DFT results

SrLaAl (space group P6_3/mmc, no. 194) / r2SCAN / states at the Fermi level per eV per atom of its element (Sr 4d) 0.12 / states at the Fermi level per eV per atom of its element (La 5d) 0.32 / states at the Fermi level per eV per atom of its element (La 4f) 0.028 / states at the Fermi level per eV per atom of its element (Al 3p) 0.17
Ba2Sr3Si4 (space group P21/c) / r2SCAN / states at the Fermi level per eV per atom of its element (Ba 5d) 0.35 / states at the Fermi level per eV per atom of its element (Sr 4d) 0.36 / states at the Fermi level per eV per atom of its element (Si 3p) 0.60
Y7Ru2Bi2 (space group Imm2, no. 44) / r2SCAN / states at the Fermi level per eV per atom of its element (Y 4d) 0.59 / states at the Fermi level per eV per atom of its element (Ru 4d) 0.36 / states at the Fermi level per eV per atom of its element (Bi 6s) 0.014 / states at the Fermi level per eV per atom of its element (Bi 6p) 0.30
SrZn2Si2 (space group P2_1/m, no. 11) / r2SCAN / states at the Fermi level per eV per atom of its element (Sr 4d) 0.11 / states at the Fermi level per eV per atom of its element (Zn 3d) 0.008 / states at the Fermi level per eV per atom of its element (Si 3p) 0.21
Y2HfRh5Ga2 (space group P4/mbm, no. 127) / r2SCAN / states at the Fermi level per eV per atom of its element (Y 4d) 0.26 / states at the Fermi level per eV per atom of its element (Hf 5d) 0.34 / states at the Fermi level per eV per atom of its element (Rh 4d) 0.28 / states at the Fermi level per eV per atom of its element (Ga 4s) 0.047 / states at the Fermi level per eV per atom of its element (Ga 4p) 0.20
Ca2AuGeSi2 (space group Fmmm, no. 69) / r2SCAN / states at the Fermi level per eV per atom of its element (Ca 3d) 0.14 / states at the Fermi level per eV per atom of its element (Au 5d) 0.021 / states at the Fermi level per eV per atom of its element (Ge 4s) 0.001 / states at the Fermi level per eV per atom of its element (Ge 4p) 0.077 / states at the Fermi level per eV per atom of its element (Si 3p) 0.11
ZnGaAl (space group I4mm) / r2SCAN / states at the Fermi level per eV per atom of its element (Zn 3d) 0.013 / states at the Fermi level per eV per atom of its element (Ga 4s) 0.12 / states at the Fermi level per eV per atom of its element (Ga 4p) 0.28 / states at the Fermi level per eV per atom of its element (Al 3p) 0.26
Zr2Cu2In (space group P4/mbm, no. 127) / r2SCAN / states at the Fermi level per eV per atom of its element (Zr 4d) 1.16 / states at the Fermi level per eV per atom of its element (Cu 3d) 0.18 / states at the Fermi level per eV per atom of its element (In 5s) 0.019 / states at the Fermi level per eV per atom of its element (In 5p) 0.11
Sc2Zr4Ga3N3 (space group C2/c, no. 15) / r2SCAN / states at the Fermi level per eV per atom of its element (Sc 3d) 0.33 / states at the Fermi level per eV per atom of its element (Zr 4d) 0.41 / states at the Fermi level per eV per atom of its element (Ga 4s) 0.019 / states at the Fermi level per eV per atom of its element (Ga 4p) 0.14 / states at the Fermi level per eV per atom of its element (N 2p) 0.027
Sr2Rh4InGe3 (space group P-4m2, no. 115) / r2SCAN / states at the Fermi level per eV per atom of its element (Sr 4d) 0.33 / states at the Fermi level per eV per atom of its element (Rh 4d) 0.46 / states at the Fermi level per eV per atom of its element (In 5s) 0.073 / states at the Fermi level per eV per atom of its element (In 5p) 0.40 / states at the Fermi level per eV per atom of its element (Ge 4s) 0.049 / states at the Fermi level per eV per atom of its element (Ge 4p) 0.38
La7AsN5 (space group Cmcm, no. 63) / r2SCAN / states at the Fermi level per eV per atom of its element (La 5d) 0.42 / states at the Fermi level per eV per atom of its element (La 4f) 0.045 / states at the Fermi level per eV per atom of its element (As 4s) 0.004 / states at the Fermi level per eV per atom of its element (As 4p) 0.040 / states at the Fermi level per eV per atom of its element (N 2p) 0.033
Y8BSe3S4 (space group R-3m, no. 166) / r2SCAN / states at the Fermi level per eV per atom of its element (Y 4d) 0.44 / states at the Fermi level per eV per atom of its element (B 2p) 0.083 / states at the Fermi level per eV per atom of its element (Se 4p) 0.058 / states at the Fermi level per eV per atom of its element (S 3p) 0.046